Computed values

Formula & Case & Theory & Remark & Classical barrier for electron capture at charge state +2 (configuration-coordinate diagram) [eV] \\
\hline
monoclinic hafnium(IV) oxide & Se replacing O, oxygen site having 3 hafnium neighbours, mean distance 2.08 Å, excess of spin-up over spin-down worth 0 μB at charge +2 and 1 μB at charge +1 & DD-r²SCAN & it has rearranged away from the named sites; a lower electronic state was found; one charge is never the lowest (negative U); from an extrapolated curve; such barriers missed their lab check, and real ones can be far lower & 0.43 \\